| crystal | symmetry | system | theory | volume per atom [Å3/atom] |
|---|---|---|---|---|
| LuAl2Si2 | P-3m1 | (0001) in-plane biaxial strain of +1.6% | DFT (r2SCAN) | 19.6 |
| TiW4 | I4/m | - | DFT (r2SCAN) | 15.8 |
| SrPdZn3 | I4mm | - | DFT-PBEsol | 19.5 |
| BeCdSn2Bi4 | I-4 | - | DFT (r2SCAN) | 34.4 |